First-principles data

* Ag2Ni3P [R-3m]: DFT-PBE volume 13.2 Å³ per atom
* ordered Zr0.75Hf0.25O2 [Pmmm]: DFT (r2SCAN) volume 10.9 Å³ per atom